Within r2SCAN+rVV10, ZrO2 in the tetragonal P42/nmc structure with Dy replacing 12.5% of the cations, charge-balanced by vacancies on 3.12% of the O sites (stress-free, one quasi-random Zr28Dy4O62 cell) is found to have an average dynamical charge of Dy, Born (transverse) of 4.02 e, an average dynamical charge of Zr, Born (transverse) of 5.39 e and an average dynamical charge of O, Born (transverse) of -2.70 e.